First-principles data

When TaW2AlC2 (P63/mmc) is calculated with PBEsol, the calculated electronic band gap is 0.00 eV.